Computed values

| Crystal | Space group | Case | Method | Theoretical band gap [eV] |
|---|---|---|---|---|
| La2Mg17 | R-3m | - | r2SCAN+SOC | 0.00 |
| WMoSeSTe2 | P3m1 | -1.6% uniaxial strain along [11-20] | HSE06 | 0.98 |
| CaCNP | R3m, no. 160 | - | HSE06@PBE | 2.32 |
| GeSi₃C₄ | Cm, no. 8 | biaxial ε_∥ = +2%, (001) plane | PBE | 0.00 |